First-principles data

crystal & symmetry & system & functional & remark & result \\
\hline
BAl$_{2}$As$_{2}$Sb & Imm2 & (100) facet, 7.8-Å-thick slab & HSE06@PBE & - & theoretical band gap E$_{g}$ 1.38 eV \\
TiAl$_{2}$ & Cmmm & (100) facet, 7.9-Å-thick slab & GGA-PBE & - & density of electronic states g(E) within roughly 0.2 eV on either side of the Fermi level 0.779 states/eV per atom \\
Ge$_{2}$SiC & P3m1 & (11-20) facet, 5.4-Å-thick slab & PET-OMAD-S (machine-learned potential) & - & specific surface energy 0.94 J/m^2 \\
hexagonal Laves phase ZrOs$_{2}$ & - & Sc dopant on a Zr site, 1 out of 12 & rev-vdW-DF2 & - & density of electronic states g(E) within roughly 0.4 eV on either side of the Fermi level 0.903 states/eV per atom \\
MgZnSe2 & P3m1 & (11-20) surface, 8.3 Å film & GGA-PBE & - & specific surface energy 0.32 J/m^2 \\
Ga$_{2}$NP & R3m & (11-20) facet, 7.0-Å-thick slab & GGA-PBEsol & - & specific surface energy 0.57 J/m^2 \\
LaNi2Ge2 & I4/mmm & Pt substituting for Ni, 1 in 10 & GGA-PBE & doubtful: it includes the strain energy of another functional's geometry & ΔE$_{sub}$ -0.55 eV \\
Sc$_{2}$Nb$_{2}$Al$_{3}$GaSb$_{4}$ & Cm & - & GGA-PBEsol & - & cell volume per atom 19.3 Å3/atom \\
K$_{2}$PtC$_{2}$ & P-3m1 & (11-20) facet, 10.2-Å-thick slab & r²SCAN & - & electron affinity χ 1.44 eV \\
MoN & P6$_{3}$/mmc & neutral vacancy on the Mo sublattice (site 1 of 2), periodic cell with 32 atoms & GGA-PBEsol & - & mean outward relaxation of the nearest neighbours around the defect 0.029 Å; max. displacement of host atoms 0.164 Å \\
W3Mo2 & C2/m & (001) surface, 5.0 Å film & GGA-PBEsol & - & work function 3.91 eV \\
Ca$_{2}$TiNbO$_{6}$ & P4/mmm & - & GGA-PBE & - & density of electronic states g(E) within roughly 0.4 eV on either side of the Fermi level 0.204 states/eV per atom \\